Simulation summary

compound & space group & case & functional & remark & result \\
\hline
wurtzite GaN & - & Be interstitial, charge +2, atom: Be with 3 N at 1.68 Å and 6 Ga at 2.26 to 2.60 Å, part of the defect & r²SCAN ΔSCF & such values missed their lab check, which had only other elements & Be 1s core-level shift with respect to Be_Ga in the -1 charge state 2.76 eV \\
gallium zinc oxide (amorphous, 1 Ga per 1 Zn) & - & O atom (bonded to 2 Ga and 1 Zn; 3.80 Å from the defect) at an O vacancy holding two H (charge +2; as one H on metal and a hydroxyl; the missing O was bonded to 2 Ga and 1 Zn; nearest metals Ga at 1.9 Å, Ga at 1.9 Å, Ga at 3.5 Å, Zn at 3.8 Å and Ga at 3.8 Å) & r²SCAN & not checked against measurements; a learned potential made the glass; includes a lasting rearrangement of the glass; without the cell's charged background, about 0.2 eV higher per unit of positive charge; with the core hole its sign may differ & O 1s binding energy shift without final-state effects, relative to the O average in the defect-free film -0.02 eV; initial-state ΔBE(O 1s) vs. the same atom without the defect 0.02 eV \\
amorphous SiO2 with 4.1 OH per nm² & - & reaction O-H* + O-SbCl2* → (O)2SbCl* + HCl (later ligand exchange; following O-H* + SbCl3 → O-SbCl2* + HCl; the grafted Sb is bonded to one O of the surface), 1.45 nm² cell & RPBE//r²SCAN+rVV10 & r2SCAN+rVV10 missed its lab check on barriers; one patch of a glass that a learned potential made & ΔE‡ (largest minimum-to-saddle-point energy rise) 0.96 eV; reverse barrier (largest rise from a minimum to a saddle) 0.49 eV \\
monoclinic ZrO2 & P21/c & Sr–C defect pair (Sr_Zr–C_O), charge -1, spin 1/2, on the O site with 3 Zr at a mean 2.09 Å, about C1 symmetry, nucleus: O with 3 Zr at 2.04 to 2.16 Å, 2.73 Å from the atom with the most spin & DD-PBE0 on HSE06 geometries & the sign means little, as η is near 1 & e²qQ/h for ¹⁷O 0.50 MHz \\
amorphous multicomponent oxide with In, Ga and Zn cations in a mole ratio of 3:2:1 & - & O atom (bonded to 3 In and 1 Ga; 2.80 Å from the defect) at an O vacancy holding one H (charge +1; as H on metal; the missing O was bonded to 1 Ga and 3 Zn; nearest metals Ga at 1.8 Å, Zn at 2.1 Å, Zn at 2.4 Å, Zn at 2.5 Å and In at 3.2 Å) & LAK on r²SCAN geometries & such values missed their lab check; a learned potential made the glass & C_Q (e²qQ/h) of ¹⁷O 2.54 MHz \\
indium gallium oxide (amorphous, 3 In per 1 Ga) & - & O atom (bonded to 3 In and 1 Ga at 2.08 to 2.29 Å), quenched structure 5, no defects & r²SCAN with semicore states & such values missed their lab check; a learned potential made the glass & C_Q (e²qQ/h) of ¹⁷O -3.02 MHz \\
the reaction O2* → 2 O* on Ru(10-15) precovered with 1.2 dmbd per nm² & - & 1.69 nm² cell, dmbd: 2,3-dimethylbutadiene & harmonic transition-state theory on r²SCAN+rVV10//rev-vdW-DF2 & the same calculation in rev-vdW-DF2 missed its lab check on clean surfaces' barriers; an adsorbed state may be short-lived; it may split as it lands & log10(k_f/s⁻¹) at 200 °C 12.7; log10(k_f/s⁻¹) at 300 °C 12.8; log10(k_f/s⁻¹) at 400 °C 12.8 \\
Mo(CH2CHCHCH2)3(ads) → Mo(CH2CHCHCH2)2(CH2CHCHCH)(ads) + H(ads) on Mo(110) at an O precoverage of 11.4 nm⁻² & - & surface cell area 1.75 nm² & harmonic transition-state theory on optB88-vdW//rev-vdW-DF2 & the same calculation in rev-vdW-DF2 missed its lab check on clean surfaces' barriers; the layer has a lower arrangement that the search missed; a lower path may have been missed; any barrier to entering the layer is left out; may be too fast, as any rise to the separated fragments isn't counted & log10 γ (reaction probability per gas-phase collision with the surface, no blocking by the layer, 300 °C) 0.0 \\
β-Si3N4(0001) surface with 6.0 NH2 groups and 6.0 NH groups per nm² & - & etch step (*N)2(*NH)Ti(NH2) + HF(g) → (*N)2(*NH)TiF + NH3(g) (HF replacing NH2; Ti in place of the reacting Si atom), 1.50 nm² surface cell & HSE06-D3(BJ)//r²SCAN+rVV10 with a CCSD(T) cluster correction & not checked against measurements & overall reaction energy (isolated reactants to isolated products) -1.22 eV; ΔE_rxn from isolated reactants to adsorbed products (before desorption) -1.44 eV; E_des of the gaseous product 0.22 eV \\
vacancy on an O site with H incorporated, near the interface of Al2O3 on InAs(001) with In termination & - & 0.4 Å into the amorphous Al2O3 from interface 1, the upper cation-terminated (001) face of InAs against Al2O3 & HISS & one site in one model; includes a wider rearrangement of the stack; not checked against measurements & energy released on binding a free H atom, with the defect in charge state +1 both before and after 2.80 eV \\
WF6 adsorbed on bare tetragonal SrTiO3(001) with TiO2 termination & - & molecular adsorption, coverage 0.83 nm⁻² & r²SCAN+rVV10 & not checked against measurements; the real surface's reconstruction is left out; at best metastable, as a reacted form is lower in r2SCAN+rVV10 & electronic adsorption energy ΔE_ads, exothermic negative -2.54 eV \\
hexagonal MoC & P-6m2 & La impurity, chemical potentials bounded by the elemental phases or spontaneous vacancy formation, competing compounds not considered & RPBE on r²SCAN geometries & the same calculation in r2SCAN missed its lab check; this route is in doubt & activation energy for Mo-vacancy-mediated diffusion at equilibrium under Mo-rich conditions, referenced to the most stable site 7.10 eV; Q (V_Mo mechanism, equilibrium, C-rich, from the most stable site) 6.73 eV \\
reaction Si(NH2)3(OSiH3) + H2O2 → Si(NH2)3(OOH) + SiH3(OH) in aqueous solution & - & undissociated solutes at 1 mol L⁻¹ in pure water, no explicit solvent molecules & r²SCAN-D4/SMD//B3LYP-D4 & checked against only a few measurements & Gibbs free energy of reaction at 25 °C 17.5 kJ mol⁻¹ \\
Mo_Al defect near the interface between amorphous Al2O3 and the amorphous InGaZnO4 beneath it & - & at a depth of 0.6 Å in amorphous Al2O3 from interface 2, 4-fold coordinated by O & HSE & one site in one model; one charge is only metastable; includes a wider rearrangement of the stack; not converged with the cell's size; this method missed its lab check & thermodynamic charge-state transition energy (+2/+1) measured from the valence band top of amorphous InGaZnO4 2.87 eV; (+2/+1) charge transition level below the CBM of amorphous InGaZnO4 -0.25 eV; thermodynamic charge-state transition energy (+2/+1) measured from the valence band top of amorphous Al2O3 2.72 eV; (+2/+1) charge transition level below the CBM of amorphous Al2O3 2.72 eV \\
rutile GeO2 & P42/mnm & Cr on Ge's site, net spin 1 μB at charge +1 and 2 μB at charge 0 & HISS & a lower electronic state was found; such barriers missed their lab check, and real ones can be far lower & classical thermal barrier for hole capture from the 1D configuration-coordinate model, starting charge state 0 0.13 eV; hole capture barrier from Marcus theory (initial charge state 0) 0.13 eV \\
the gas-phase protolysis Ti(NH2)2CpCl + NH3 → Ti(NH2)3Cp + HCl & - & - & transition-state theory with Eckart tunneling on r²SCAN-D4//ωB97X-D3(BJ) & the same calculation in ωB97M-V missed its lab check on rates; a lower saddle may exist & log10(k_∞/cm³ molecule⁻¹ s⁻¹) at 100 °C -26.6; log10(k_∞/cm³ molecule⁻¹ s⁻¹) at 200 °C -23.6; log10(k_∞/cm³ molecule⁻¹ s⁻¹) at 300 °C -21.6; log10(k_∞/cm³ molecule⁻¹ s⁻¹) at 400 °C -20.2 \\